Calculated properties

Compound, Case, Theory, Remark, Result
low-k organosilicate glass (SiCOH) with a 2:3 CH3:Si ratio (Si27C18O45H54 supercell), "reaction Si-O + H2O → Si-OH + H-O of one molecule with one Si-O bond, local geometry of one site selected for a low transition state: Si–O 1.61 Å, Si–O–Si 133°, 4 O nearest neighbours at the attacked Si, 2 Si at the leaving O", transition-state theory on r2SCAN+rVV10, not checked against measurements; the glass is a bond-switching model; may be several orders of magnitude too high; no tunnelling or back reaction, log10 of the first-order rate constant in s⁻¹ at 25 °C for a molecule adjacent to the bond -6.0; log10(r/s⁻¹) for the per-bond rate r at 25 °C and an equilibrium gas pressure of 1 bar -10.2
reaction HiPr-amd* → iPr-amd* + H* on Co/Si-terminated CoSi2(110), "HiPr-amd: N,N'-diisopropylacetamidine, iPr-amd: N,N'-diisopropylacetamidinate", rev-vdW-DF2, not checked against measurements, reaction energy with each species adsorbed separately -0.16 eV
aqueous [Cu(C3H4N2)(OH)(H2O)3]⁺, "square pyramidal, doublet, ligand bound by 1 ring N, protonated at ring N; ligand, in any protonation state: pyrazole", ωB97M-V/SMD//B3LYP-D4 with no outer waters, -, Cu partial atomic charge (IAO) 1.40 e; intrinsic atomic orbital charge on the pyrazole ligand 0.12 e; mean q_IAO per H₂O ligand 0.07 e; hydroxide ligand IAO charge -0.74 e; q_IAO(most positive H) 0.439 e; unpaired spin population on the Cu atom 0.72
AlHCl* → AlH* + Cl* on Mo(110), -, r2SCAN+rVV10//rev-vdW-DF2, this method puts whole depositions too far uphill, reaction energy with each species adsorbed separately -0.14 eV